First-principles data

Nb4InC2P(11-20) [P-6m2, hexagonal], 6.4 Å film by r2SCAN+SOC (remark: doubtful: it includes the strain energy of another functional's geometry) → surface formation energy 2.42 J m⁻²